Crystal & Symmetry & Case & Functional & Result \\
\hline
Au2IrLa8C & P-1, No. 2 & gold-197 Mössbauer spectra & r²SCAN & ΔE_Q(Au) -1.54 mm/s; gold electric field gradient (V_zz) -13.4 ×10²¹ V/m²; EFG asymmetry (Au) 0.69 \\
LaAuZn2 & Cmcm & 197Au Mössbauer spectrum & r²SCAN & ΔE_Q(Au) 2.75 mm/s; gold electric field gradient (V_zz) 25.3 ×10²¹ V/m²; EFG asymmetry (Au) 0.38 \\
AlIrCoTi & F-43m, No. 216 & iridium-193 Mössbauer spectra & r²SCAN & ΔE_Q(Ir) -0.13 mm/s; iridium electric field gradient (V_zz) -0.87 ×10²¹ V/m²; EFG asymmetry (Ir) 0.00 \\
Zn6Pt2Ir & C2/m, No. 12 & iridium-193 Mössbauer spectra & r²SCAN & ΔE_Q(Ir) 2.43 mm/s; iridium electric field gradient (V_zz) 15.6 ×10²¹ V/m²; EFG asymmetry (Ir) 0.26 \\
AuRuSc2C & P4/mmm, No. 123 & gold-197 Mössbauer spectra & r²SCAN & ΔE_Q(Au) 0.10 mm/s; gold electric field gradient (V_zz) 0.99 ×10²¹ V/m²; EFG asymmetry (Au) 0.00 \\
IrUSi3 & I4mm, No. 107 & iridium-193 Mössbauer spectra & r²SCAN & ΔE_Q(Ir) -1.19 mm/s; iridium electric field gradient (V_zz) -7.68 ×10²¹ V/m²; EFG asymmetry (Ir) 0.09 \\
Au2Cs6I3Br & C2/m, No. 12 & gold-197 Mössbauer spectra & r²SCAN+rVV10 & ΔE_Q(Au) -0.13 mm/s; gold electric field gradient (V_zz) -1.26 ×10²¹ V/m²; EFG asymmetry (Au) 0.00 \\
IrNi2 & C2/m, No. 12 & iridium-193 Mössbauer spectra & r²SCAN & ΔE_Q(Ir) -0.83 mm/s; iridium electric field gradient (V_zz) -5.03 ×10²¹ V/m²; EFG asymmetry (Ir) 0.69 \\